First-principles data

r2SCAN+U run on La4Co3RuO12 (P-1) finished: magnetic moment on the ruthenium atom = 1.58 Bohr magnetons
DFT (r2SCAN) run on monoclinic KGaTi₂O₆ (C2/c, no. 15) finished: m* of holes at 7° from the normal to (100) = 3.1 m₀, m* of holes at 7° from the c-axis = 12 m₀, hole effective mass along the b axis = 16 m₀
DFT (r2SCAN) run on monoclinic CsUVO₆ (P2₁/c, no. 14) finished: conduction-band effective mass = 6.00 m₀
DFT (r2SCAN) run on cubic GaCr₂Se₄ (Fd3̄m, no. 227) finished: barycentre of the filled part of the Se 4p band referenced to the Fermi energy = -4.05 eV